rev-vdW-DF2 run on CH2CHC(C)O* + O* → CHCHC(C)O* + OH* step on the (10-15) surface of Ru finished: dTS(C-H), breaking bond = 1.39 Å, d(H–O) at the transition state for the incipient bond = 1.31 Å, TS imaginary mode frequency with a frozen slab (absolute value) = 1583 cm-1, q_Bader(ads) at the TS = -1.83 e, change in forward activation energy on including zero-point energy = -0.18 eV